Calculations on phosphorus on the silicon site paired with beryllium on the silicon site in 4H-SiC [P6_3mc] (4H polytype, charge 0, spin 1/2, on the hexagonal site of Si and the quasi-cubic site of Si, about C1 symmetry, nucleus: Be with 3 C at 1.81 to 1.87 Å, part of the defect, 2.28 Å from the atom with the most spin) with HSE06 hybrid DFT yield a principal ⁹Be hyperfine coupling smallest in magnitude of 0.04 MHz, a ⁹Be hyperfine tensor principal value intermediate in absolute size of 4.48 MHz and a principal ⁹Be hyperfine coupling largest in magnitude of 4.63 MHz.